First-principles data

r2SCAN+rVV10 gives a 5-layer stack of WSe2 in AbA CaC AbA BcB CbC stacking (site order: bottom to top, uppercase = anion) a lattice constant (fixed at the lone layer's) of 3.303 Å.

optB88-vdW//rev-vdW-DF2 predicts that SiN(CH3)2 adsorbed on Ni/Si-terminated NiSi(111) (remark: the same calculation in rev-vdW-DF2 missed its lab check) has a formation energy (against CH4(g), NH3(g), SiH4(g) and H2(g)) of 0.47 eV.

r2SCAN-D4//ωB97X-D3(BJ) gives gaseous VI2⁺ (triplet, cation of: vanadium diiodide) (remark: the singlet is spin-contaminated, so the true gap is probably about twice this) an electronic energy of the singlet relative to the triplet of 0.51 eV.

DFT (PBEsol) predicts that wurtzite-structure AlN with 16.7% of its cation sites occupied by Sc ((0001) film, εxx = εyy = -3%, single SQS cell (Al40Sc8N48)) (remark: the same calculation in r2SCAN+rVV10 missed its lab check) has an electromechanical coupling kt² of 4.7 %.

optB88-vdW//r2SCAN+rVV10 gives the reaction O-H* + Ru(cymene)(chd) → O-Ru(chd)(cymene·H)* (Ru(cymene)(chd) = (1,3-cyclohexadiene)(p-cymene)ruthenium) at a full inhibitor layer of acetic acid (bound by AcOH + OH* → C2H3O2* + H2O; 3.4 per nm²) on a-SiO2 slab with 4.1 surface OH per nm² (1.45 nm² surface unit cell) (remark: not checked against measurements; one patch of a glass that a learned potential made; the slab has a lower form) a reaction energy (from the separated reactants to the adsorbed products) of 0.78 eV.

r2SCAN with semicore states predicts that an O atom (bonded to 2 In and 1 Zn at 1.95 to 2.12 Å) in amorphous InGaZnO4 (defect-free, quenched sample 2) (remark: such values missed their lab check; a learned potential made the glass) has a quadrupole coupling C_Q of ¹⁷O of 4.65 MHz.

r2SCAN+rVV10 gives Mo(110)-supported Ti5 cluster (minimum-energy piled-up or vertical arrangement) a shortest Ti-Ti distance within the cluster of 2.45 Å, a shortest distance to a surface Mo atom of 2.36 Å, a net Bader charge on the cluster of 2.46 e, a net Hirshfeld spin moment on the cluster of 3.0 μB and an adhesion energy against the free cluster frozen in this shape (positive if bound) of 15.23 eV.

optB88-vdW on rev-vdW-DF2 geometries gives an ordered monolayer of the sulfonic acid C18H38O3S (R-SO3H → RSO3* + ½ H2, R = octadecyl) on clean Cu(100) (remark: this kind of calculation missed its lab check) a packing density with the lowest energy per molecule (out of 3.94, 4.51 and 5.26) of 4.51 molecules/nm².

CCSD(T)//PBE0-D3(BJ) gives the gas-phase reaction InCl2Br → InCl2 + Br (remark: not checked against measurements) a bond dissociation enthalpy at 298 K of 309.4 kJ/mol.

r2SCAN with HSE06 band edges gives a substitutional tellurium impurity in elemental silicon (remark: a further charge may be stable) a highest stable charge of 2 e and a lowest stable charge of 0.00 e.

DFT (r2SCAN) predicts that an O atom (bonded to 2 In and 1 Ga; 3.98 Å from the defect) at interstitial H (charge -1; as a hydroxyl; nearest metals Ga at 2.4 Å, Zn at 2.5 Å, In at 2.6 Å, Zn at 2.7 Å and Ga at 3.1 Å) in amorphous In-Ga-Zn oxide (In:Ga:Zn = 2:1:1) (remark: not checked against measurements; a learned potential made the glass; metals trap two of the electrons, and in HSE06 such forms are almost never as stable as charge +1; includes a lasting rearrangement of the glass; without the cell's charged background, about 0.2 eV higher per unit of positive charge; with the core hole its sign may differ) has an initial-state O 1s binding-energy shift (relative to its element's mean in the defect-free film) of -0.15 eV and an initial-state O 1s binding-energy shift (relative to the same atom without the defect) of 0.05 eV.

DFT (PBEsol) predicts that wurtzite-structure GaN with 33.3% of its cation sites occupied by Y ((0001) film, εxx = εyy = -1%, single SQS cell (Ga32Y16N48)) (remark: not checked against measurements) has a lattice constant a of 3.363 Å and a lattice constant c of 5.352 Å.

DFT (r2SCAN) gives an O atom (neighbours Ga at 1.88 Å (which has 5 O), Zn at 1.90 Å (3 O), In at 2.22 Å (6 O), In at 2.51 Å (6 O); 3.14 Å from the defect) at an O vacancy holding one H (charge +1; as H on metal; the missing O was bonded to 1 Ga and 2 Zn; nearest metals Ga at 1.8 Å, Zn at 2.0 Å, Zn at 2.3 Å, Zn at 2.9 Å and Zn at 3.2 Å) in amorphous 5:1:3 indium-gallium-zinc oxide (remark: not checked against measurements; a learned potential made the glass; without the cell's charged background, about 0.2 eV higher per unit of positive charge; with the core hole its sign may differ) an initial-state O 1s binding-energy shift (relative to its element's mean in the defect-free film) of 0.37 eV and an initial-state O 1s binding-energy shift (relative to the same atom without the defect) of 0.41 eV.

LAK on r2SCAN geometries predicts that an O atom (bonded to 2 Ga and 2 Zn; 3.79 Å from the defect) at an O vacancy holding one H (charge -1; as H on metal; the missing O was bonded to 2 In, 1 Ga and 1 Zn; nearest metals In at 2.0 Å, In at 2.2 Å, Ga at 2.2 Å, Zn at 2.3 Å and Ga at 3.5 Å) in amorphous 1:3:2 indium-gallium-zinc oxide (remark: such values missed their lab check; a learned potential made the glass; metals trap two of the electrons, and in HSE06 such forms are almost never as stable as charge +1; the sign means little, as η is near 1) has a quadrupole coupling C_Q of ¹⁷O of 3.04 MHz.

transition-state theory on rev-vdW-DF2//r2SCAN+rVV10 gives bis(ethylbenzene)molybdenum adsorbed on clean Ru(0001) (cell footprint 1.01 nm², gas pressure set to 10 Pa) (remark: this method missed its lab check on desorption; a structure isn't fully relaxed; crowded by its periodic images; the adsorbed molecule has a nearly broken bond) a log10 of the equilibrium fractional coverage by the intact molecule, ignoring reactions (250 °C) of 0.0.

r2SCAN + T-matrix and Boltzmann transport predicts that a tungsten dopant on an aluminum site in aluminium nitride (q = +1, S = 2/2, n_def = 1×10²⁰ cm⁻³, without phonon–carrier scattering, orientational average) (remark: this method missed its lab check on dopants that give free carriers; the defect's scattering is probably a little low; leaves out scattering by the defect's spin or reorientation) has a lattice thermal conductivity at 300 K (free paths limited by boundaries to 20 nm) of 28.5 W/(m K), a lattice thermal conductivity at 300 K (free paths limited by boundaries to 100 nm) of 56.7 W/(m K) and a lattice thermal conductivity at 300 K (free paths limited by boundaries to 1000 nm) of 80.3 W/(m K).